Calculations on HfZrTiN$_3$ (space group Imm2) with DFT-PBEsol yield an atomic volume of 10.9 A^3/atom.
With DFT-PBE, we obtain for a (0001) film of Cu3Sn (about 9 Å thick, with Au for the outermost Sn) a workfunction of 4.76 eV.